crystal, space group, case, theory, remark, result
Sc₃InN₄, I4/mmm, "tin substitutional on indium, 1 in 4", PET-OMat-S (machine-learned potential), -, substitution energy 0.32 eV
TlPdF₃, Pm3̄m, "neutral thallium-on-palladium antisite, 40-atom cell", r2SCAN+SOC, -, density of states within about 0.4 eV of the Fermi level 0.220 states/eV per atom
CaZnSn, F-43m, -, PET-MAD-S 1.6 (machine-learned potential), -, lowest optical phonon at the zone centre (negative if imaginary) 144.8 cm⁻¹
WMoSe₂Te₂, P3̄m1, "niobium substitutional on tungsten, 1 in 6", r²SCAN, doubtful: it includes the strain energy of another functional's geometry, substitution energy -1.41 eV
LaNiRuGe₂ (100), I4̄m2, 12.2 Å film, optB88-vdW, doubtful: it includes the strain energy of another functional's geometry, surface energy 1.53 J/m2
RuPdP (110), F4̄3m, 3.9 Å film, r²SCAN, -, work function 4.88 eV
TaVSi₂As₂, P4mm, -, r²SCAN, -, volume 15.2 Å³/atom
TaNbMo₆, P4/mmm, "neutral niobium-on-tantalum antisite, 32-atom cell, from the pure elements", r2SCAN+SOC, -, formation energy 0.13 eV
TiTa₅Al₂C₄, P3̄m1, "vanadium substitutional on tantalum (site 2 of 3), 1 in 20", HSE, -, density of states within about 0.4 eV of the Fermi level 0.205 states/eV per atom
Mg₃RhZn₈, Cm, "neutral missing zinc atom (site 3 of 4), 36-atom cell, from the pure elements", SG4, doubtful: it includes the strain energy of another functional's geometry, formation energy 0.44 eV
KCaBrI₂ (010), P2₁/m, 9.1 Å film, LDA, -, electron affinity 2.11 eV
HfTaC₂, P4/nmm, -, PET-OMat-S (machine-learned potential), without LO-TO splitting, highest zone-center phonon 621 cm-1